Q: What does CCSD(T)//ωB97X-D3(BJ) give for the gas-phase dissociative electron attachment e⁻ + InMe(NH3) → InMe⁻ + NH3 (remark: not checked against measurements)?
A: The thermochemical threshold energy at 0 K is 0.15 eV.

Task: estimate the TASK on r²SCAN geometries result for O-doped GaN (P63mc, 6.25% of N sites substituted, 2.7×10²¹ cm⁻³) (neutral dopants in a periodic supercell, undoped r2SCAN lattice parameters, without SOC) (remark: the same calculation in HSE06 missed its lab check).
Answer: optical effective mass of the electrons 0.578 m_e and unscreened plasma energy 2.56 eV

Q: What does detailed balance with unit sticking on r²SCAN+rVV10//rev-vdW-DF2 give for CpH adsorbed on Si-terminated PtSi(011) (axes b < a < c) (remark: the same calculation in rev-vdW-DF2 missed its lab check on binding energies)?
A: The log10 of the desorption rate constant in s⁻¹ (200 °C) is -8.4, the log10 of the desorption rate constant in s⁻¹ (300 °C) is -3.8 and the log10 of the desorption rate constant in s⁻¹ (400 °C) is -0.5.

Q: What does r²SCAN+rVV10 with PBEsol's Born charges and ε∞ give for rutile TiO2 with 2 Ti replaced by Al and 1 oxygen vacancy in a supercell of 8 formula units (lowest arrangement found, (101) film strained 50% of the way to the lattice of SnO2, space group P1, the ideal rutile cell's axes, single domain at 0 K and fixed strain) (remark: this method missed its lab check; the cell is polar, so this may be a frozen ferroelectric's response; undoped rutile TiO2 comes out much too soft)?
A: The mean static permittivity is 47.9, the static permittivity normal to the film is 65.8, the static permittivity along a is 28.1, the static permittivity along b is 29.2 and the static permittivity along c is 86.6.

Task: estimate the transition-state theory on r²SCAN+rVV10 result for the reaction O-[C2H6ClSi]* + MoCl5 → O-MoCl4* + [C2H6ClSi]Cl at a full inhibitor layer of dichlorodimethylsilane (bound by SiMe2Cl2 + H* → SiC2H6Cl* + HCl; 3.6 per nm²), less one molecule per cell, on OH-terminated amorphous Al2O3 (7.2 OH nm⁻²) (1.11 nm² supercell, gas pressure 10 Pa) (remark: not checked against measurements; an unconfirmed saddle; one patch of a glass that a learned potential made; the slab has a lower form; with estimated vibrations).
Answer: log10 of the prefactor of the reaction from the adsorbed state in s⁻¹ (400 °C) 10.4 and log10 of the rate constant of the reaction from the adsorbed state in s⁻¹ (400 °C) 0.7

Q: What does optB88-vdW//rev-vdW-DF2 give for CHNH2* → CHNH* + H* on Co(0001) (remark: the same calculation in rev-vdW-DF2 missed its lab check)?
A: The activation barrier from the adsorbed reactant is 0.88 eV.

Q: What does ωB97M-V/SMD//B3LYP-D4 give for water attack on cluster-modeled SiGe (GeH(GeH3)2-SiH3) with Ge-Si bond rupture in aqueous solution (direct pathway with no adduct intermediate, in pure water, 3 extra water molecules treated explicitly) (remark: this method missed its lab check; in ωB97M-V/SMD it lies below a neighboring minimum, so is no barrier from that side)?
A: The Gibbs energy of the second transition state relative to the separated reactants (2 H transfers, 25 °C) is 184.2 kJ/mol.

Task: estimate the PBE0-D3(BJ)//ωB97X-D3(BJ) result for the gas-phase dissociation Mo(NCMe)2 → Mo(NCMe) + MeCN (NCMe: acetonitrile) (remark: not checked against measurements).
Answer: bond dissociation energy at 0 K 0.23 eV